Q: What does PET-OMAD-S (machine-learned potential) give for trigonal Mg2Sn4CN (P-3m1)?
A: The elastic constant C44 is 17.05 GPa, the ν (Hill average) is 0.303, the longitudinal wave velocity of the polycrystalline aggregate is 3.795 km/s, the transverse sound velocity v_t of the polycrystalline aggregate is 2.019 km/s and the elastic Debye temperature θ_D is 251.1 K.

Q: What does MACE-MPA-0 (machine-learned potential) give for trigonal Co7CuNi2 (P3m1)?
A: The elastic constant C44 is 71.08 GPa, the ν (Hill average) is 0.302, the longitudinal wave velocity of the polycrystalline aggregate is 5.896 km/s, the transverse sound velocity v_t of the polycrystalline aggregate is 3.139 km/s and the elastic Debye temperature θ_D is 469.4 K.

Task: estimate the MACE-MPA-0 (machine-learned potential) result for rhombohedral CuSiO3 (R3c).
Answer: elastic constant C44 80.39 GPa, ν (Hill average) 0.309, longitudinal wave velocity of the polycrystalline aggregate 8.281 km/s, transverse sound velocity v_t of the polycrystalline aggregate 4.354 km/s and elastic Debye temperature θ_D 702.8 K

Task: estimate the MACE-MPA-0 (machine-learned potential) result for Zr2CoNiSb2 (P-4m2).
Answer: elastic constant C44 81.70 GPa, ν (Hill average) 0.271, longitudinal wave velocity of the polycrystalline aggregate 5.959 km/s, transverse sound velocity v_t of the polycrystalline aggregate 3.339 km/s and elastic Debye temperature θ_D 416.4 K

Task: estimate the PET-OMat-S (machine-learned potential) result for Sr3Rh7Cu2 (R-3m).
Answer: elastic constant C44 42.41 GPa, ν (Hill average) 0.332, longitudinal wave velocity of the polycrystalline aggregate 4.473 km/s, transverse sound velocity v_t of the polycrystalline aggregate 2.241 km/s and elastic Debye temperature θ_D 284.4 K

Q: What does PET-OMat-S (machine-learned potential) give for tetragonal Mo3Pt12Al (P4/mmm)?
A: The elastic constant C44 is 103.4 GPa, the ν (Hill average) is 0.333, the longitudinal wave velocity of the polycrystalline aggregate is 4.464 km/s, the transverse sound velocity v_t of the polycrystalline aggregate is 2.232 km/s and the elastic Debye temperature θ_D is 299.2 K.

Task: estimate the SevenNet-l3i5 (machine-learned potential) result for rhombohedral Cu2Sc3AlO8 (R-3m).
Answer: elastic constant C44 34.57 GPa, ν (Hill average) 0.348, longitudinal wave velocity of the polycrystalline aggregate 6.574 km/s, transverse sound velocity v_t of the polycrystalline aggregate 3.176 km/s and elastic Debye temperature θ_D 470.4 K

Task: estimate the PET-OMAD-S (machine-learned potential) result for hP12-WB2 (P6_3/mmc).
Answer: elastic constant C44 210.8 GPa, ν (Hill average) 0.227, longitudinal wave velocity of the polycrystalline aggregate 6.819 km/s, transverse sound velocity v_t of the polycrystalline aggregate 4.052 km/s and elastic Debye temperature θ_D 640.4 K

Task: estimate the MEAM (force field) result for tetragonal Mn5FeCo4 (P4/mmm).
Answer: elastic constant C44 92.94 GPa, ν (Hill average) 0.398, longitudinal wave velocity of the polycrystalline aggregate 5.216 km/s, transverse sound velocity v_t of the polycrystalline aggregate 2.144 km/s and elastic Debye temperature θ_D 320.0 K

Q: What does SevenNet-0 (machine-learned potential) give for IrNi2AgO6 (R3)?
A: The elastic constant C44 is 27.25 GPa, the ν (Hill average) is 0.369, the longitudinal wave velocity of the polycrystalline aggregate is 4.381 km/s, the transverse sound velocity v_t of the polycrystalline aggregate is 1.997 km/s and the elastic Debye temperature θ_D is 298.7 K.

Task: estimate the BEEF-vdW result for L12 ScIr3 (Pm-3m) (at 2 GPa).
Answer: elastic constant C44 169.8 GPa, ν (Hill average) 0.298, longitudinal wave velocity of the polycrystalline aggregate 4.852 km/s, transverse sound velocity v_t of the polycrystalline aggregate 2.604 km/s and elastic Debye temperature θ_D 348.4 K

Task: estimate the PET-OMAD-S+D3(BJ) (machine-learned potential) result for BeCd6S7 (R3).
Answer: elastic constant C44 17.42 GPa, ν (Hill average) 0.366, longitudinal wave velocity of the polycrystalline aggregate 4.426 km/s, transverse sound velocity v_t of the polycrystalline aggregate 2.036 km/s and elastic Debye temperature θ_D 243.3 K

Q: What does DFT-PBEsol give for hexagonal MoGe2 (P6_222)?
A: The elastic constant C44 is 109.4 GPa, the ν (Hill average) is 0.237, the longitudinal wave velocity of the polycrystalline aggregate is 6.075 km/s, the transverse sound velocity v_t of the polycrystalline aggregate is 3.567 km/s and the elastic Debye temperature θ_D is 479.1 K.

Q: What does MACE-MPA-0 (machine-learned potential) give for rhombohedral DyRbSe2 (R-3m)?
A: The elastic constant C44 is 20.65 GPa, the ν (Hill average) is 0.233, the longitudinal wave velocity of the polycrystalline aggregate is 3.480 km/s, the transverse sound velocity v_t of the polycrystalline aggregate is 2.053 km/s and the elastic Debye temperature θ_D is 214.7 K.

Q: What does MACE-MPA-0 (machine-learned potential) give for TaOF2 (P4/mmm)?
A: The elastic constant C44 is 14.75 GPa, the ν (Hill average) is 0.373, the longitudinal wave velocity of the polycrystalline aggregate is 5.202 km/s, the transverse sound velocity v_t of the polycrystalline aggregate is 2.341 km/s and the elastic Debye temperature θ_D is 306.1 K.

Task: estimate the DFT (r2SCAN) result for hexagonal HfNi7 (P-6m2) (remark: doubtful).
Answer: elastic constant C44 56.32 GPa, ν (Hill average) 0.358, longitudinal wave velocity of the polycrystalline aggregate 5.190 km/s, transverse sound velocity v_t of the polycrystalline aggregate 2.440 km/s and elastic Debye temperature θ_D 361.1 K

Q: What does MACE-MPA-0 (machine-learned potential) give for trigonal CaLaAu2Pb2 (P-3m1)?
A: The elastic constant C44 is 22.99 GPa, the ν (Hill average) is 0.298, the longitudinal wave velocity of the polycrystalline aggregate is 2.804 km/s, the transverse sound velocity v_t of the polycrystalline aggregate is 1.505 km/s and the elastic Debye temperature θ_D is 168.4 K.

Q: What does MACE-MPA-0 (machine-learned potential) give for MgScInSiO6 (R3)?
A: The elastic constant C44 is 81.55 GPa, the ν (Hill average) is 0.255, the longitudinal wave velocity of the polycrystalline aggregate is 7.426 km/s, the transverse sound velocity v_t of the polycrystalline aggregate is 4.257 km/s and the elastic Debye temperature θ_D is 641.9 K.

Q: What does PET-MAD-S 1.6 (machine-learned potential) give for rhombohedral ordered NbGa0.5Al1.5 (R-3m)?
A: The elastic constant C44 is 90.81 GPa, the ν (Hill average) is 0.232, the longitudinal wave velocity of the polycrystalline aggregate is 6.659 km/s, the transverse sound velocity v_t of the polycrystalline aggregate is 3.933 km/s and the elastic Debye temperature θ_D is 520.5 K.

When UIr3 (Pm-3m) is measured, the Debye temperature is 293 K (AuCu3 type, polycrystal, calorimetric, low-temperature specific heat).
Q: What does DFT (LDA) give for cubic UIr3 (Pm-3m)?
A: The elastic constant C44 is 149.0 GPa, the ν (Hill average) is 0.306, the longitudinal wave velocity of the polycrystalline aggregate is 4.830 km/s, the transverse sound velocity v_t of the polycrystalline aggregate is 2.554 km/s and the elastic Debye temperature θ_D is 338.9 K.

Q: What does MACE-MPA-0 (machine-learned potential) give for Co3Cu2Pd2Ni (P-4m2)?
A: The elastic constant C44 is 97.27 GPa, the ν (Hill average) is 0.308, the longitudinal wave velocity of the polycrystalline aggregate is 5.083 km/s, the transverse sound velocity v_t of the polycrystalline aggregate is 2.680 km/s and the elastic Debye temperature θ_D is 385.2 K.

Task: estimate the PET-OMAD-S (machine-learned potential) result for trigonal InGa4AlN6 (P3).
Answer: elastic constant C44 79.19 GPa, ν (Hill average) 0.273, H_V (empirical estimate) 13.91 GPa, longitudinal wave velocity of the polycrystalline aggregate 7.073 km/s, transverse sound velocity v_t of the polycrystalline aggregate 3.950 km/s and elastic Debye temperature θ_D 574.6 K

Task: estimate the PET-OMat-S (machine-learned potential) result for hexagonal ScIrAl (P-62m) (remark: doubtful: it relaxed to a cell whose proportions differ from the given one's by over 8%).
Answer: elastic constant C44 46.19 GPa, ν (Hill average) 0.413, longitudinal wave velocity of the polycrystalline aggregate 4.445 km/s, transverse sound velocity v_t of the polycrystalline aggregate 1.708 km/s and elastic Debye temperature θ_D 223.0 K

Q: What does DFT (LDA) give for cubic Mg2NiCd (Fm-3m)?
A: The elastic constant C44 is 64.70 GPa and the ν (Hill average) is 0.333.